DFT results

Compound & Case & Method & Remark & Size of its energy difference between the two domains [eV] \\
\hline
Al in place of Hf at the 180° domain wall on (010) in polar orthorhombic (Pca21) Hf0.5Zr0.5O2 & with the tetragonal pattern kept and the polar layers in register, cations ordered in planes that alternate along c, at -2% biaxial strain across the polar axis, charge -1, defect at (0, 0, 0) of the non-polar parent's cell, one defect per 53 Å² of wall & r2SCAN+rVV10 & not checked against measurements; uncorrected for its images' field, which can attract the wall & 0.003 \\
O on an interstitial site at the 180° domain boundary on (100) in polar orthorhombic Hf0.5Zr0.5O2 (Pca2₁) & reversed tetragonal distortion with in-register polar layers, layered cation order alternating along c, q = -2, site (0, 0, 0.5) of the nonpolar parent cell, 51 Å² of wall per defect & HSE06 on r2SCAN+rVV10 geometries & not checked against measurements; uncorrected for its images' field, which can attract the wall & 0.015 \\